Computed values

DFT (PBEsol) gives neutral antisite titanium on the beryllium sublattice (Ti_{Be}) (12-fold site) in Be12Ti in #12 (26-atom cell) a density of states N(E) averaged over approximately EF ± 0.4 eV of 0.230 states/eV per atom.